AgAl3As2Te2 (P-4m2), F on Te's site; DFT-HSE06; trap level E_t − E_v (-/+): 0.63 eV; trap depth E_c − E_t (-/+): 0.90 eV
monoclinic Au2ZnF8 (#14), interstitial fluorine (F(i)); r2SCAN with HSE06 band edges; trap level E_t − E_v (-/0): 2.10 eV; trap depth E_c − E_t (-/0): 1.82 eV
tetragonal Au2SrO4 (#88), antisite strontium on the gold sublattice (SrAu); DFT-HSE06 (remark: further charges may be stable); trap level E_t − E_v (-/0): 0.84 eV; trap depth E_c − E_t (-/0): 2.42 eV
3R-molybdenum diselenide, substitutional iron impurity at the molybdenum site (FeMo); r2SCAN+rVV10 with HSE06 band edges; trap level E_t − E_v (3-/2-): 1.25 eV; trap depth E_c − E_t (3-/2-): 0.16 eV
MgIn2SnAs4 (I-42m), Zn on In's site; r2SCAN+rVV10 with HSE06 band edges; trap level E_t − E_v (-/0): 0.03 eV; trap depth E_c − E_t (-/0): 0.89 eV
zinc-blende GaP (F-43m), Te on P's site; DFT-HSE06 (remark: the host may rearrange around Te_P(-1); at or just beyond a band edge in HSE06); trap level E_t − E_v (-/+): 2.32 eV; trap depth E_c − E_t (-/+): -0.09 eV
h-BN (P63/mmc), B on N's site next to Be on B's site; PBE0 (remark: B_N–Be_B(+3) may not be converged; B_N–Be_B(+1) may not be converged); trap level E_t − E_v (+/3+): 1.59 eV
wurtzite gallium nitride (#186), complex of a substitutional boron impurity at the gallium site and a substitutional calcium impurity at the gallium site (BGa–CaGa); DFT-HSE06; trap level E_t − E_v (0/+): 0.04 eV; trap depth E_c − E_t (0/+): 3.15 eV; trap level E_t − E_v (-/0): 1.05 eV; trap depth E_c − E_t (-/0): 2.15 eV
CuSCN (P63mc), interstitial Cu; DFT-HSE06; trap level E_t − E_v (-/+): 1.44 eV; trap depth E_c − E_t (-/+): 1.76 eV; trap level E_t − E_v (2-/-): 2.21 eV; trap depth E_c − E_t (2-/-): 0.99 eV; trap level E_t − E_v (3-/2-): 3.13 eV; trap depth E_c − E_t (3-/2-): 0.07 eV
MgGeN2 (I-42d), Ge on N's site; DFT-HSE06; trap level E_t − E_v (+/3+): 0.96 eV; trap depth E_c − E_t (+/3+): 3.00 eV; trap level E_t − E_v (0/+): 1.54 eV; trap depth E_c − E_t (0/+): 2.42 eV; trap level E_t − E_v (-/0): 2.74 eV; trap depth E_c − E_t (-/0): 1.22 eV
tetragonal CeSiO4 (cerium(IV) silicate) (#141), substitutional niobium impurity at the cerium site (NbCe); r2SCAN with HSE06 band edges (remark: further charges may be stable); trap level E_t − E_v (0/+): 2.48 eV; trap depth E_c − E_t (0/+): 0.70 eV
monoclinic Ca5SrO6 (#12), substitutional nitrogen impurity at the oxygen site (NO), site 4i at 0.26 0 0.74; DFT-HSE06; trap level E_t − E_v (0/+): 1.04 eV; trap depth E_c − E_t (0/+): 4.15 eV; trap level E_t − E_v (-/0): 2.56 eV; trap depth E_c − E_t (-/0): 2.63 eV
zincite (zinc oxide), complex of a substitutional gallium impurity at the zinc site and a zinc vacancy defect (GaZn–VZn); DFT-r2SCAN; trap level E_t − E_v (0/+): -0.14 eV; trap level E_t − E_v (-/0): 0.27 eV
BaP10 (Cmc21), Ba vacancy; DFT-HSE06 (remark: further charges may be stable); trap level E_t − E_v (2-/-): 0.59 eV; trap depth E_c − E_t (2-/-): 1.36 eV
monoclinic TaSr2N3 (#15), nitrogen vacancy defect (VN), site 8f at 0.17 0.34 0.37; DD-RSH-CAM (remark: further charges may be stable); trap level E_t − E_v (2+/3+): 0.05 eV; trap depth E_c − E_t (2+/3+): 3.95 eV; trap level E_t − E_v (+/2+): 1.24 eV; trap depth E_c − E_t (+/2+): 2.76 eV; trap level E_t − E_v (0/+): 3.02 eV; trap depth E_c − E_t (0/+): 0.98 eV
α-arsenic tritelluride (#12), antisite tellurium on the arsenic sublattice (TeAs), site 4i at 0.12 0 0.44; r2SCAN+rVV10 with HSE06 band edges (remark: further charges may be stable); trap level E_t − E_v (-/+): 0.74 eV; trap depth E_c − E_t (-/+): 0.02 eV
rutile tin dioxide, complex of a substitutional fluorine impurity at the oxygen site and a substitutional nitrogen impurity at the oxygen site (FO–NO); DFT-HSE06; trap level E_t − E_v (0/+): 1.89 eV; trap depth E_c − E_t (0/+): 0.95 eV
HgZn3Se4 (Pmn21), Al on Zn's site, site 2a at 0 0.83 0.49; r2SCAN+rVV10 with HSE06 band edges; trap level E_t − E_v (0/+): 1.68 eV; trap depth E_c − E_t (0/+): 0.01 eV
cubic Li2PtH6 (lithium hexahydridoplatinate(IV)) (#225), interstitial platinum (Pt(i)); r2SCAN with HSE06 band edges (remark: further charges may be stable); trap level E_t − E_v (3+/4+): 1.41 eV; trap depth E_c − E_t (3+/4+): 2.49 eV; trap level E_t − E_v (2+/3+): 1.58 eV; trap depth E_c − E_t (2+/3+): 2.32 eV; trap level E_t − E_v (+/2+): 1.87 eV; trap depth E_c − E_t (+/2+): 2.03 eV
CuAu-type copper indium sulfide, interstitial hydrogen (H(i)); r2SCAN with HSE06 band edges; trap level E_t − E_v (0/+): 1.11 eV; trap depth E_c − E_t (0/+): 0.01 eV; trap level E_t − E_v (-/0): 1.12 eV; trap depth E_c − E_t (-/0): 0.00 eV
monoclinic PdGeO4 (#12), interstitial hydrogen (H(i)); r2SCAN+rVV10 with HSE06 band edges (remark: further charges may be stable); trap level E_t − E_v (0/+): 2.15 eV; trap depth E_c − E_t (0/+): 0.96 eV
orthorhombic MgCu2SiSe2S2 (#42), substitutional aluminum impurity at the magnesium site (AlMg); DFT-HSE06 (remark: further charges may be stable); trap level E_t − E_v (0/+): 2.02 eV; trap depth E_c − E_t (0/+): 0.39 eV; trap level E_t − E_v (-/0): 2.21 eV; trap depth E_c − E_t (-/0): 0.20 eV
orthorhombic CdNaAs (#62), interstitial cadmium (Cd(i)); DFT-HSE06 (remark: further charges may be stable); trap level E_t − E_v (+/2+): 0.23 eV; trap depth E_c − E_t (+/2+): 0.00 eV; trap level E_t − E_v (0/+): 0.23 eV; trap depth E_c − E_t (0/+): 0.00 eV
rhombohedral Al2SrSb2O7 (#155), substitutional lithium impurity at the strontium site (LiSr); DFT-HSE06 (remark: further charges may be stable); trap level E_t − E_v (-/0): 0.65 eV; trap depth E_c − E_t (-/0): 3.72 eV